Calculated properties

At the HISS level, Na2NiPbO4 (space group P2/m) shows a conduction-band effective mass of 0.38 m_0.
According to TASK, C14H10As4 (space group P-1, no. 2) has a conduction-band effective mass of 0.56 m_0.
At the mTASK level, InN (space group P42/mnm) shows a conduction-band effective mass of 0.06 m_0. When InN (phase not stated) is measured, the electron mass is 0.07 m_e (low doping, approximate).
According to r2SCAN, ZnInGaSe3Te (space group P1) (+2.4% uniaxial strain along [100]) has a conduction-band effective mass of 0.16 m_0.
At the LDA level, HgB2C8N8 (space group P-3m1, no. 164) (pressurized to 1.5 GPa) shows a conduction-band effective mass of 2.07 m_0.
At the r2SCAN-L level, silver aluminum telluride (AgAlTe2) (space group I-42d, no. 122) ((100) plane strained biaxially by -3%) shows a conduction-band effective mass of 0.15 m_0.
At the AK13 level, perovskite rubidium calcium hydride shows a conduction-band effective mass of 0.88 m_0.
At the HSE06+D3 level, CClN (space group Pmmn, no. 59) (pressurized to 1.5 GPa) shows a conduction-band effective mass of 0.80 m_0.